DFT results

Compound  System  Functional  Remark  Result
4H-SiC(0001) slab with one H atom bonded to each top-layer Si atom  Cl atom (in ClMoO2; bonded to Mo) of the adsorbed product of the step Si-H* + MoO2Cl2 → Si-MoO2Cl* + HCl, coverage 1.02 per nm²  r²SCAN ΔSCF on r²SCAN+rVV10 geometries  not checked against measurements; the product may have lower forms  core-level Cl 2p3/2 binding-energy shift (relative to Cl bonded to Mo in gaseous MoO2Cl2) -2.09 eV; initial-state part of the Cl 2p3/2 shift (relative to Cl bonded to Mo in gaseous MoO2Cl2) -0.58 eV; final-state (screening) part of the Cl 2p3/2 shift (relative to Cl bonded to Mo in gaseous MoO2Cl2) -1.51 eV
adsorbate-free β-Si3N4(0001)  Cl atom (bonded to Si of the surface; Cl-surface Si 2.02 Å; one of 3 alike) of the adsorbed product of the step HfCl3* → HfCl2* + Cl* (earlier: HfCl4 dissociates at its bond to Cl), coverage 0.67 per nm²  HSE06 ΔSCF on r²SCAN+rVV10 geometries  not checked against measurements; the surface is metastable, as it has a lower form; the product may have lower forms  core-level Cl 2p3/2 binding-energy shift (relative to Cl bonded to Hf in gaseous HfCl4) -1.64 eV
bare Ir(111)  Cl atom (bonded to Mo, and to Ir of the surface; Cl-Mo 2.72 Å, Cl-surface Ir 2.38 Å) of intact adsorbed MoO2Cl2, coverage 0.98 per nm²  r²SCAN ΔSCF on r²SCAN+rVV10 geometries  not checked against measurements; partly dissociated, with a bond stretched by over 18%; at best metastable, as a reacted form is lower  core-level Cl 2p3/2 binding-energy shift (relative to Cl bonded to Mo in gaseous MoO2Cl2, after adding the adsorbate-free surface's work function) -3.34 eV; initial-state part of the Cl 2p3/2 shift (relative to Cl bonded to Mo in gaseous MoO2Cl2, after adding the adsorbate-free surface's work function) -0.51 eV; final-state (screening) part of the Cl 2p3/2 shift (relative to Cl bonded to Mo in gaseous MoO2Cl2, after adding the adsorbate-free surface's work function) -2.83 eV
amorphous Al2O3 with 7.2 OH groups/nm²  Cl atom (bonded to Al; accepting 2 H bonds from O) of intact adsorbed AlMe2Cl, coverage 0.90 per nm²  r²SCAN ΔSCF on r²SCAN+rVV10 geometries  not checked against measurements; one small patch, and a learned potential made the glass; the surface is metastable, as it has a lower form; a bond of the surface opens  core-level Cl 2p3/2 binding-energy shift (relative to Cl bonded to Al in gaseous AlMe2Cl) -1.37 eV; initial-state part of the Cl 2p3/2 shift (relative to Cl bonded to Al in gaseous AlMe2Cl) -0.24 eV; final-state (screening) part of the Cl 2p3/2 shift (relative to Cl bonded to Al in gaseous AlMe2Cl) -1.13 eV
clean Ru(0001)  Cl atom (bonded to Ti, and to 2 Ru of the surface; one of 2 alike) of intact adsorbed TiCl4, coverage 0.99 per nm²  PBEsol ΔSCF on r²SCAN+rVV10 geometries  not checked against measurements  core-level Cl 2p3/2 binding-energy shift (relative to Cl bonded to Ti in gaseous TiCl4, after adding the adsorbate-free surface's work function) -1.86 eV
amorphous InGaZnO4 with 6.9 OH groups/nm²  Cl atom (in Cl2Hf; bonded to Hf; one of 2 alike) of the adsorbed product of the step O-H* + O-HfCl3* → (O)2HfCl2* + HCl (earlier: HfCl4 binds at O-H and loses Cl as HCl), coverage 0.86 per nm²  PBEsol ΔSCF on r²SCAN+rVV10 geometries  not checked against measurements; one small patch, and a learned potential made the glass; the surface is metastable, as it has a lower form; the product may have lower forms  core-level Cl 2p3/2 binding-energy shift (relative to Cl bonded to Hf in gaseous HfCl4) -2.63 eV
amorphous HfO2 with 6.7 OH per nm²  Cl atom (bonded to Ta; accepting an H bond from O; one of 3 alike) of intact adsorbed TaCl5, coverage 0.84 per nm²  HSE06 ΔSCF on r²SCAN+rVV10 geometries  not checked against measurements; one small patch, and a learned potential made the glass; a bond of the surface opens  core-level Cl 2p3/2 binding-energy shift (relative to Cl bonded to Ta in gaseous TaCl5, 2.32 Å from its heavy neighbour) -2.54 eV
α-cristobalite SiO2(101) with 4.9 single silanols per nm²  Cl atom (in C3H7ClSi; bonded to Si; accepting an H bond from O) of the adsorbed product of the step O-Si(nPr)Cl2* + H → O-Si(nPr)Cl* + HCl (earlier: Si(nPr)Cl3 binds at O-H and loses Cl as HCl), coverage 0.61 per nm²  PBEsol ΔSCF on r²SCAN+rVV10 geometries  not checked against measurements; the product may have lower forms  core-level Cl 2p3/2 binding-energy shift (relative to Cl bonded to Si in gaseous Si(nPr)Cl3) -0.70 eV